First-principles data

Q: What does ωB97X-D3(BJ) give for the transition state of the gas-phase ligand exchange Rh(Me-amd)(CO)2 + SiH3N(CH3)2 → Rh(N(CH3)2)(CO)2 + SiH3N(C(CH3)(NCH3))(CH3) (singlet path, step 1 of 2; Me-amd: N,N'-dimethylacetamidinate)?
A: The Rh-N distance (bond that the reaction breaks) is 2.07 Å, the Rh-N Mayer bond order (bond that the reaction breaks) is 0.63, the Si-N distance (bond that the reaction breaks) is 1.78 Å, the Si-N Mayer bond order (bond that the reaction breaks) is 0.91, the Rh-N distance (bond that the reaction forms) is 2.35 Å and the Rh-N Mayer bond order (bond that the reaction forms) is 0.19.